First-principles data

According to DFT-r2SCAN, IrPtSi2 [P21/c] (2 + 2 superlattice) has a mean separation ⟨d⟩ between platinum and its 10 closest neighbors of 2.680 Å and a mean separation ⟨d⟩ between iridium and its 10 closest neighbors of 2.637 Å.